At the r²SCAN level, Sn$_{3}$Fe$_{8}$Ti$_{4}$C (Pm$\bar{3}$m, no. 221) (remark: doubtful: the cell and its end members may not have kept one structure) shows a TiFe$_{2}$Sn–TiFe$_{2}$C mixing energy (Fm$\bar{3}$m endmembers as reference) of 94.39 meV per atom.